Simulation summary

| compound | symmetry | case | method | remark | result |
|---|---|---|---|---|---|
| monoclinic Ga2O3 | - | C-Zn pair (C_{O}–Zn_{Ga}), lowest-energy structure taken separately for each charge | DD-r2SCAN | the supercell may bias an open shell's anisotropy; not checked against measurements | biaxial strain coefficient of the formation energy, (001) plane, tensile strain positive, charge state q = 0 -224 meV/%; strain coefficient of the formation energy for uniaxial stress along [100], tension positive, charge state q = 0 -121 meV/% |
| monoclinic HfO2 | P21/c | La on Hf's site next to Nb on Hf's site, in its lowest form at each charge | HSE06 | the supercell may bias an open shell's anisotropy; not checked against measurements | gradient of formation energy against tensile biaxial strain, (001) plane, charge +1, p-type limit (EF at VBM) -127 meV/%; strain coefficient of the formation energy for uniaxial stress along [100], tension positive, charge state q = +1, EF = VBM 7 meV/% |
| α-Al2O3 | No. 167 | Si-Zn pair (Si_{Al}–Zn_{Al}), lowest-energy structure taken separately for each charge | r2SCAN | the supercell may bias an open shell's anisotropy; not checked against measurements | gradient of formation energy against tensile biaxial strain, (001) plane, charge +1, p-type limit (EF at VBM) 42 meV/%; strain derivative of the defect formation energy for uniaxial stress along [100] (tensile strain positive), charge state +1, EF at the VBM, minimum over defect orientations -10 meV/%; formation energy change per unit tensile strain under [100] uniaxial stress, highest value over orientations, q = +1, EF at the valence band maximum 37 meV/% |
| MgO | - | Al-Li pair (Al_{Mg}–Li_{Mg}), lowest-energy structure taken separately for each charge | DD-r2SCAN | the supercell may bias an open shell's anisotropy; not checked against measurements | lower bound over defect orientations of the formation energy change per unit tensile biaxial strain in the (001) plane, charge +1, Fermi level at VBM 39 meV/%; largest (most positive) strain derivative of the formation energy among defect orientations, (001) biaxial tension, charge state +1, Fermi level at the valence band maximum 63 meV/%; strain derivative of the defect formation energy for uniaxial stress along [110] (tensile strain positive), charge state +1, EF at the VBM, minimum over defect orientations 17 meV/%; formation energy change per unit tensile strain under [110] uniaxial stress, highest value over orientations, q = +1, EF at the valence band maximum 33 meV/% |